First-principles data

- GeS₂ (amorphous), reaction Ge-S + HBr → Ge-Br + H-S of one molecule with one Ge-S bond, at one 2.21 Å bond picked for a low transition state, with the attacked Ge bonded to 4 S, and the leaving S to 2 Ge at an angle of 99° to the bond, at the transition state: r²SCAN+rVV10 (remark: a learned potential made the glass; the attacked bond doesn't fully break) net Bader charge of the germanium atom under attack 1.39 e, q_Bader(leaving S) -0.44 e, q_Bader(Br of the molecule) -0.59 e, Bader charge on the transferred H atom 0.20 e
- GeSe (amorphous), reaction Ge-Se + H2O → Ge-OH + H-Se of one molecule with one Ge-Se bond, at one 2.47 Å bond picked as typical, with the attacked Ge bonded to 2 Se and 2 Ge, and the leaving Se to 3 Ge at angles of 111° and 116° to the bond, with the molecule beside it, before it reacts: r²SCAN+rVV10 (remark: a learned potential made the glass) net Bader charge of the germanium atom under attack 0.56 e, q_Bader(leaving Se) -0.64 e, q_Bader(O of the molecule) -1.26 e, Bader charge on the transferred H atom 0.59 e